Formula  Space group  Case  Theory  Total magnetic moment per atom [μB/atom]
CuMnSb (copper manganese antimonide)  I4̄m2  +2% strain along the [001] axis, no transverse cell relaxation  DFT (PBE)  0.00
intermetallic Ru₂Co₄InAl  R3̄m  -  SCAN  1.21